Calculated properties

Formula; Case; Functional; Remark; Result
gaseous InH3(NH3); name: amminetrihydridoindium; binary-encounter-Bethe (BEB) theory on G0W0 levels//ωB97X-D3(BJ); not checked against measurements; "electron-impact ionization rate coefficient (Maxwellian electrons, kT = 2 eV) 3.8e-16 m³/s; electron-impact ionization rate coefficient (Maxwellian electrons, kT = 3 eV) 2.7e-15 m³/s; electron-impact ionization rate coefficient (Maxwellian electrons, kT = 5 eV) 1.5e-14 m³/s; electron-impact ionization rate coefficient (Maxwellian electrons, kT = 10 eV) 7.1e-14 m³/s"
4H-SiC; interstitial Mo atom, 4H polytype, charge +3, spin 3/2, about C3v symmetry, nucleus: Si with 4 C at 1.84 to 1.99 Å and 1 Mo at 2.55 Å, 2.55 Å from the atom with the most spin, mean of 3 alike; HSE06; "the ground state is unsure; the isotropic part lacks core polarization"; "isotropic ²⁹Si hyperfine coupling a 5.10 MHz; axial ²⁹Si hyperfine coupling b (A∥ = a + 2b) 0.06 MHz"
pristine GaAs(110) surface; reaction ZnEt2 → ZnEt* + Et* (dissociative adsorption), in-plane supercell area 1.35 nm²; rev-vdW-DF2//r²SCAN+rVV10; not checked against measurements; "adsorption energy before reaction (negative if bound) -0.64 eV; reaction energy (from the separated reactants to the product) -1.29 eV"
O-modified monolayer MoS₂ (8.6 O/nm²); recoil ejection of SO from the surface, 3.075 eV kick of the SO group as a whole away from the surface along its normal, attached through 2 S-O bonds, S 3.25 Å below the topmost atom, 1.40 nm² cell at 0 K, one trajectory, fragment = kicked atoms with any co-departing ligands, minus dropped ones; r²SCAN molecular dynamics; may be off, as the trajectory didn't conserve energy well; "kinetic energy of the departing fragment along the normal (at 15.52 fs) 2.50 eV; kinetic energy of the departing fragment along the normal (at 33.97 fs) 1.76 eV; kinetic energy of the departing fragment along the normal (at 53.7 fs) 1.60 eV; kinetic energy of the departing fragment along the normal (at 74.37 fs) 1.38 eV; kinetic energy of the departing fragment along the normal (at 95.37 fs) 1.23 eV; kinetic energy of the departing fragment along the normal (at 119.37 fs) 0.95 eV"